compound, space group, case, method, remark, average inverse relaxation time for phonon-defect scattering at 2 THz [ns⁻¹], average inverse relaxation time for phonon-defect scattering at 3 THz [ns⁻¹], average inverse relaxation time for phonon-defect scattering at 4 THz [ns⁻¹], average inverse relaxation time for phonon-defect scattering at 6 THz [ns⁻¹], average inverse relaxation time for phonon-defect scattering at 8 THz [ns⁻¹], average inverse relaxation time for phonon-defect scattering at 12 THz [ns⁻¹]
3C-SiC, F-43m, "Sb_Si, N_defect = 1e20 cm^-3, charge state +1, free-carrier scattering omitted", r2SCAN + T-matrix and Boltzmann transport, this method missed its lab check on dopants that give free carriers; the defect's scattering is probably a little low, 1.0, 9.4, 95, 220, 77, 59